Calculated properties

Task: estimate the DFT-PBE result for O substituting for F in Cs4HFI2 [Cmmm] (1 in 4).
Answer: total spin magnetic moment of the cell 1 Bohr magnetons

Task: estimate the DFT (LDA) result for a thin film exposing the (0001) face of Ge3N4 (about 8 Å thick, with As for the outermost N).
Answer: electron affinity (EA) 4.92 eV

Q: What does DFT-PBEsol give for the (11-20) surface plane of rhombohedral RhPt [R-3m, no. 166] (5.5 Å film)?
A: The electronic density of states near the Fermi level (within about 0.2 eV) is 2.017 states/eV per atom.

Task: estimate the hybrid DFT (HSE06) result for a Sb dopant on a Hg site in tetragonal HgZn3S4 [P-4m2, no. 115] (under +1.2% of biaxial strain in the (001) plane (on the ordered crystal's own axes), 1 in 4) (remark: doubtful: the moment doesn't fit the electron count, so bands are partly filled on this k-mesh).
Answer: calculated max. energy gap near EF 1.690 eV, calculated HOMO-LUMO gap 0.000 eV, total spin magnetic moment of the cell 0.750 Bohr magnetons and maximum spin magnetic moment on a single atom 0.174 Bohr magnetons

Q: What does DFT-PBE give for orthorhombic In6Al2Te7S [Amm2, no. 38]?
A: The volume per atom is 31.6 Å³/atom.

Task: estimate the DFT (r2SCAN) result for rhombohedral Cd2TiSnO6 [R3, no. 146].
Answer: cell length a 5.387 Å and lattice parameter c 14.96 Å

Q: What does MACE-MPA-0 (machine-learned potential) give for a neutral Zr monovacancy (next to 6 N) in monoclinic Hf3Zr2CN4 [Cm, no. 8] (30-atom cell, from the pure elements)?
A: The defect formation energy is 2.65 eV.

Task: estimate the DFT-PBE result for a neutral interstitial H atom in trigonal ScInAlN3 [P3m1, no. 156] (24-atom cell, from the pure elements).
Answer: defect formation energy 1.93 eV

Task: estimate the HSE06@PBE result for rock-salt KCl [Fm-3m].
Answer: calculated max. energy gap near EF 6.335 eV and calculated HOMO-LUMO gap 6.335 eV
In the lab, KCl (Fm-3m) shows a band gap of 8.5 eV (NaCl structure, approximate value).

Q: What does DFT-PBE give for a neutral Pb monovacancy (next to 3 C) in a sheet of Pb3Si2C3 (32-atom cell, from the pure elements)?
A: The defect formation energy is 0.78 eV.

Task: estimate the DFT-PBE result for the (1 0 0) surface plane of orthorhombic PdNi [Pmmn, no. 59] (6.7 Å film).
Answer: mean NN distance 2.481 Å, z_max − z_min of the slab's atomic positions 5.423 Å and shortest interatomic contact 2.432 Å

Task: estimate the DFT-PBE result for the (10-10) surface plane of trigonal Hf2ZrC3 [P-3m1, no. 164] (11.4 Å film).
Answer: electronic density of states near the Fermi level (within about 0.2 eV) 0.502 states/eV per atom